{"formula": "clean (010) face of orthorhombic NiSi (Pnma, shortest axis b)", "case": "surface Si atom (bonded to 4 Ni and Si, and to Cl of the adsorbate; 0.1 Å above the adsorbate-free surface's top heavy atom; one of 3 alike) beside reacted InCl3 (split into In (on Ni) and 3 × Cl (on Si)), coverage 0.89 per nm²", "xc": "PBEsol ΔSCF on r2SCAN+rVV10 geometries", "remark": "its lab check passed, but had no case like this; the thin slab distorts; the surface is metastable, as it has a lower form; other products may be lower", "Si 2p3/2 binding energy (referenced to the Fermi level, calibrated to one measured line) [eV]": 100.09, "ΔBE(Si 2p3/2) vs. the substrate peak [eV]": 0.33}
{"formula": "dried a-SiO2 slab with a free OH coverage of 1.4 nm⁻² and strained Si exposed at the surface", "case": "Si atom (in C6H16NSi; bonded to 2 H and N, and to O of the surface) of reacted SiH3(NiPr2) (split into C6H16NSi (on O) and H (on Si)), coverage 0.69 per nm²", "xc": "PBEsol ΔSCF on r2SCAN+rVV10 geometries", "remark": "its lab check passed, but had no case like this; one small patch, and a learned potential made the glass; the surface is metastable, as it has a lower form; other products may be lower", "silicon 2p3/2 ionisation energy referred to the adsorbate-free surface's vacuum level after calibration against a single measured line [eV]": 106.73, "ΔBE(Si 2p3/2) vs. the substrate peak [eV]": -1.84}
{"formula": "bare Si(100) in the p(2×2) buckled-dimer reconstruction", "case": "Si atom (in C3H9Si; bonded to 3 C, and to Si of the surface) of the adsorbed product of the step SiMe3(NMe2) → SiMe3* + NMe2*, coverage 0.85 per nm²", "xc": "r2SCAN ΔSCF on r2SCAN+rVV10 geometries", "remark": "its lab check passed, but had no case like this; the product may have lower forms", "silicon 2p3/2 ionisation energy referred to the adsorbate-free surface's vacuum level after calibration against a single measured line [eV]": 104.94, "ΔBE(Si 2p3/2) vs. the substrate peak [eV]": 0.69, "initial-state Si 2p3/2 chemical shift referenced to the substrate signal [eV]": -0.34, "relaxation contribution to the Si 2p3/2 chemical shift with respect to the substrate peak [eV]": 1.03}
{"formula": "bare α-Al2O3(0001)", "case": "Si atom (bonded to N and 3 C; one of 2 alike) of intact adsorbed SiMe3(NHSiMe3), coverage 0.73 per nm²", "xc": "r2SCAN ΔSCF on r2SCAN+rVV10 geometries", "remark": "its lab check passed, but had no case like this", "silicon 2p3/2 ionisation energy referred to the adsorbate-free surface's vacuum level after calibration against a single measured line [eV]": 106.28}
{"formula": "clean β-Si3N4(0001) surface", "case": "surface Si atom (bonded to 3 N, and to Cl of the adsorbate; 0.3 Å below the adsorbate-free surface's top heavy atom) beside intact adsorbed HCl, coverage 0.67 per nm²", "xc": "r2SCAN ΔSCF on r2SCAN+rVV10 geometries", "remark": "its lab check passed, but had no case like this; the surface is metastable, as it has a lower form; at best metastable, as a reacted form is lower", "silicon 2p3/2 ionisation energy referred to the adsorbate-free surface's vacuum level after calibration against a single measured line [eV]": 107.32, "ΔBE(Si 2p3/2) vs. the substrate peak [eV]": 0.51, "initial-state Si 2p3/2 chemical shift referenced to the substrate signal [eV]": 0.53, "relaxation contribution to the Si 2p3/2 chemical shift with respect to the substrate peak [eV]": -0.02}
{"formula": "bare CoSi2(111), ending in a Si-Co-Si trilayer", "case": "surface Si atom (bonded to 3 Co and 3 Si, and to Cl of the adsorbate; 0.1 Å below the adsorbate-free surface's top heavy atom) beside reacted AlMe2Cl (split into CH3AlCl (on Co and Si) and CH3 (on Si)), coverage 0.91 per nm²", "xc": "PBEsol ΔSCF on r2SCAN+rVV10 geometries", "remark": "its lab check passed, but had no case like this; other products may be lower", "Si 2p3/2 binding energy (referenced to the Fermi level, calibrated to one measured line) [eV]": 99.66, "ΔBE(Si 2p3/2) vs. the substrate peak [eV]": 0.09}